Simulation summary

alpha-PbO2-type tin(IV) oxide, +2.4% biaxial strain in the (001) plane / rigid-ion Morse (force field) / strain energy per atom 15.29 meV atom⁻¹ / average in-plane normal stress (+ tensile, − compressive) 8.242 GPa
Ba₂Pd₂SiGe₅ [Amm2, #38], +3.6% shear strain between [010] and [100] / HSE (remark: doubtful) / strain energy per atom 1.702 meV atom⁻¹
Zn₄AsPN₆ [Cm, #8], -1% biaxial strain in the (010) plane / r²SCAN / strain energy per atom 2.440 meV atom⁻¹ / average in-plane normal stress (+ tensile, − compressive) -3.594 GPa
beta-tellurium(VI) oxide, -2% biaxial strain in the (0001) plane / PET-MAD-S 1.6+D3(BJ) (machine-learned potential) / strain energy per atom 5.222 meV atom⁻¹ / average in-plane normal stress (+ tensile, − compressive) -3.858 GPa
Rh2O3(II)-type gallium sesquioxide, -0.5% biaxial strain in the (010) plane / GGA-PBEsol / strain energy per atom 0.604 meV atom⁻¹ / average in-plane normal stress (+ tensile, − compressive) -2.054 GPa
InGa₃Te₃Se [P3m1, #156], -1.5% biaxial strain in the (0001) plane / rVV10 / strain energy per atom 3.389 meV atom⁻¹ / average in-plane normal stress (+ tensile, − compressive) -1.198 GPa
AlSiS [R3̄m, #166], +1.5% biaxial strain in the (0001) plane / rev-vdW-DF2 / strain energy per atom 4.308 meV atom⁻¹ / average in-plane normal stress (+ tensile, − compressive) 2.091 GPa
CsRb₂InBr₄ [P2/m, #10], +2.4% uniaxial strain along [010] / r²SCAN / strain energy per atom 0.799 meV atom⁻¹ / axial stress under uniaxial loading (tensile positive) 0.258 GPa
IrRhPt₁₀ [I4/mmm, #139], +3% biaxial strain in the (001) plane / PET-OMAD-S (machine-learned potential) / strain energy per atom 17.66 meV atom⁻¹ / average in-plane normal stress (+ tensile, − compressive) 5.918 GPa
Lu2Si2O7 [C2/m], +3% biaxial strain in the (100) plane, other dimensions held / PET-MAD-S 1.6 (machine-learned potential) / strain energy per atom 21.00 meV atom⁻¹ / average in-plane normal stress (+ tensile, − compressive) 8.560 GPa
NbVO₅ [Ama2, #40], +2.4% biaxial strain in the (001) plane / MACE-MPA-0 (machine-learned potential) / strain energy per atom 3.326 meV atom⁻¹ / average in-plane normal stress (+ tensile, − compressive) 1.075 GPa
ZnAlAsS [R3m, #160], -3.6% biaxial strain in the (0001) plane, other dimensions held / MACE-MPA-0 (machine-learned potential) / strain energy per atom 32.48 meV atom⁻¹ / average in-plane normal stress (+ tensile, − compressive) -7.128 GPa
Mo₃SSe₄Te [Cm, #8], -2.4% biaxial strain in the (100) plane / rVV10 / strain energy per atom 8.711 meV atom⁻¹ / average in-plane normal stress (+ tensile, − compressive) -2.836 GPa
InGa₂AlAs₄ [Pmm2, #25], +1.6% biaxial strain in the (100) plane / SOGGA / strain energy per atom 5.080 meV atom⁻¹ / average in-plane normal stress (+ tensile, − compressive) 2.173 GPa
Al2B2P3As [P3m1], +4.5% shear strain between [0001] and [11-20] / BEEF-vdW / strain energy per atom 4.810 meV atom⁻¹ / tangential stress 2.036 GPa
CaRuO4 [I41/a], +1% biaxial strain in the (001) plane, other dimensions held / MACE-MPA-0 (machine-learned potential) / strain energy per atom 1.306 meV atom⁻¹ / average in-plane normal stress (+ tensile, − compressive) 1.504 GPa